Calculated properties

We ran PBEsol on Ba2SnPbO6 (P4/mmm) (-3% biaxial strain in the (100) plane, other dimensions held) and found that its average nearest-neighbour interatomic distance is 2.197 Å, its minimum distance from Ba to its nearest neighbors is 2.857 Å and its longest Ba bond length in the first coordination shell is 2.953 Å.

We ran Stillinger-Weber (force field) on trigonal Zn2SSe (P3m1, No. 156) (+1.5% biaxial strain parallel to (0001)) and found that its energy difference ΔE with respect to the unstrained lattice is 3.971 meV per atom and its average in-plane stress (tensile positive) is 1.974 GPa.

We ran r²SCAN on rhombohedral Cr2O3 (R-3c, No. 167) (-2% biaxial strain parallel to (10-10)) and found that its me* is 2.43 m₀.

We ran PBEsol on orthorhombic PtCoSi2 (Pmc21, No. 26) (ε_biax = +2.25% in the (001) plane, all other strains zero) and found that its average nearest-neighbour interatomic distance is 2.323 Å, its minimum distance from Si to its nearest neighbors is 2.293 Å and its longest Si bond length in the first coordination shell is 2.772 Å.

We ran PBE on Co3Ni2Si10 (C2/m) and found that its minimum distance from Si to its nearest neighbors is 2.294 Å and its longest Si bond length in the first coordination shell is 2.723 Å.

We ran SevenNet-l3i5 (machine-learned potential) on β-Sn and found that its relative energy vs. the Pm-3m polymorph is -19.33 meV per atom.

We ran PBEsol on tetragonal CuAl (P4/mmm, No. 123) (+1.5% biaxial strain parallel to (001)) (remark: without LO-TO splitting) and found that its highest phonon wavenumber at q = 0 (without LO–TO splitting) is 253 1/cm.

We ran PBEsol on hexagonal NbTaN2 (P-6m2, No. 187) (under an applied pressure of 3 GPa) and found that its DOS at the Fermi level is 0.184 states/eV per atom and its mean magnitude of the group velocity on the Fermi surface is 4.722 10⁵ m/s.

We ran WC on a two-dimensional (2D) nanosheet of Sn2SSe and found that its electron affinity is 3.42 eV.

When monoclinic HgNaAsS3 (Cc, No. 9) is calculated with r2SCAN+rVV10 (remark: doubtful: it includes the strain energy of another functional's geometry), the formation energy is -0.56 eV/atom.

We ran PBE on cubic GaIn3As4 (P-43m, No. 215) and found that its volume is 28.1 Å³/atom.

When alpha-Ti (ε_biax = +2.4% in the (0001) plane, all other strains zero) is calculated with PBE (remark: without LO-TO splitting), the highest phonon wavenumber at q = 0 (without LO–TO splitting) is 170 1/cm.

We ran PBEsol on delta′-NbN (-0.8% biaxial strain parallel to (0001)) and found that its lowest q = 0 optical phonon frequency ν_opt (minus sign if imaginary) is 183.3 1/cm.

We ran GFN1-xTB (tight binding) on zinc-blende SiGe (F-43m, No. 216) (-1.5% biaxial strain parallel to (001)) and found that its calculated smallest direct gap is 1.830 eV.

When Ba4Zr2SnPbO12 (I4/mmm) (+1.12% shear strain between [110] and [001]) is calculated with SevenNet-l3i5 (machine-learned potential), the energy difference ΔE with respect to the unstrained lattice is 0.449 meV per atom and the tangential stress is 0.832 GPa.

We ran WC on hexagonal TaFeS4 (P-6m2, No. 187) and found that its density of states within about 0.2 eV of the Fermi energy is 0.642 states/eV per atom, its spin polarization P close to the Fermi level is -16.33 % and its largest local spin magnetic moment μ_spin is 1.495 Bohr magnetons.